Simulation summary

[LAK] face-centered cubic elemental ruthenium: density of states within about 0.4 eV of the Fermi level = 1.079 states/eV per atom
[DFT (PBEsol)] Al₄N₃P in P3m1: volume = 12.5 Å³ per atom
[DFT (PBE)] lanthanum trichloride (LaCl₃) in P6₃/m, with the lattice vectors of LaBr₃: lowest optical phonon at the zone centre (negative if imaginary) = 46.33 cm⁻¹
[DFT (r2SCAN)] Co₂O₇Si₂Sr in Pmn2₁: net magnetic moment = 0.00 μB per atom
[DFT (LDA)] Pt3TeSe5 in P31m, +1.5% uniaxial strain along [11-20]: calculated band gap = 0.00 eV
[GW (G0W0@PBE)] Al₂GaInN₄ in P3m1: calculated smallest direct gap = 2.129 eV
[rigid-ion Morse (force field)] GeO₄Sn in I-4m2, -1.2% strain applied along the [001] axis (remark: without LO-TO splitting): highest zone-center phonon frequency = 836 cm⁻¹
[AM05] AlGa₂P₄Y in Pm: mean electron effective mass = 0.12 electron masses